Within HSE06, MoY₂O₆ (I4₁/acd, no. 142) is found to have a theoretical minimum vertical gap between the valence and conduction bands of 4.10 eV, a density of 5.30 g cm⁻³ and an energy above the convex hull of competing phases of 19 meV atom⁻¹.

Within r2SCAN, Hf2TaAuB4 (P-6m2) is found to have a magnetic moment of 0.00 Bohr magnetons per atom.

GaNaSeS (Ima2, no. 46) was studied in r2SCAN+rVV10, where its static ε_r equals 13.7.

Pd₄RbGe₃ (P4/mmm, no. 123) was studied in a learned potential, which relaxed it where DFT didn't, where its equilibrium volume predicted by a machine-learned interatomic potential equals 19.97 Å³ per atom, its formation energy of the structure optimised solely with a machine-learnt potential equals -0.338 eV atom⁻¹ and its MLIP E_hull (MLIP-relaxed structure) equals 178 meV atom⁻¹.